DFT results

Calculations on HF + Si(NH2)3(OSi(OH)3) → Si(OH)(NH2)3 + SiF(OH)3 (in water) (1 mol dm⁻³ in pure water, undissociated forms, no explicit solvent) with LC-ωPBE-D3(BJ)/SMD//B3LYP-D4 (remark: checked against only a few measurements; the continuum hydrates HF too weakly) yield a Gibbs free energy of reaction at 25 °C of -23.5 kJ/mol. Calculations on H2O2 + Si(OH)3(OAs(OH)2) → Si(OH)3(OOH) + As(OH)3 (in water) (1 mol dm⁻³ in pure water, undissociated forms, no explicit solvent) with LC-ωPBE-D3(BJ)/SMD//B3LYP-D4 (remark: checked against only a few measurements) yield a Gibbs free energy of reaction at 25 °C of 19.4 kJ/mol.